DFT results

InAs system at a strain level of −2 percent by VASP (HSE06, coarse mesh) => log₁₀ C_eeh (direct) -27.59 cm⁶/s, log₁₀ Cp (direct Auger) -27.60 cm⁶/s, energy of the lowest X or L valley above the Γ valley 1.08 eV
GaSb system at a strain level of −1.7 percent by VASP (mBJ) => log₁₀ C_eeh (direct) -30.87 cm⁶/s, log₁₀ Cp (direct Auger) -28.26 cm⁶/s, energy of the lowest X or L valley above the Γ valley 0.0446 eV
Ga3InAs4 system at a strain level of +1.1 percent by golden rule with model ε(q) on k·p from HSE with spin-orbit coupling, exact exchange interpolated by composition => log₁₀ C_eeh (direct) -30.60 cm⁶/s
In2AsP system at a strain level of −1 percent by VASP (mBJ) => log₁₀ C_eeh (direct) -30.48 cm⁶/s, log₁₀ Cp (direct Auger) -28.98 cm⁶/s, energy of the lowest X or L valley above the Γ valley 0.804 eV
GaIn3Sb4 at −2% strain by golden rule with model ε(q) on k·p from HSE with spin-orbit coupling, exact exchange interpolated by composition => log₁₀ C_eeh (direct) -26.75 cm⁶/s, log₁₀ Cp (direct Auger) -26.20 cm⁶/s
AlGa3Sb4 at +1.8% strain by VASP (mBJ) => log₁₀ C_eeh (direct) -28.88 cm⁶/s, energy of the lowest X or L valley above the Γ valley 0.0515 eV
GaInAsSb system at a strain level of −2 percent by VASP (mBJ) => log₁₀ C_eeh (direct) -25.65 cm⁶/s, log₁₀ Cp (direct Auger) -27.75 cm⁶/s, energy of the lowest X or L valley above the Γ valley 0.168 eV
Ga2In2As3P system at a strain level of +1.4 percent by VASP (mBJ) => log₁₀ C_eeh (direct) -30.00 cm⁶/s, log₁₀ Cp (direct Auger) -28.88 cm⁶/s, energy of the lowest X or L valley above the Γ valley 0.446 eV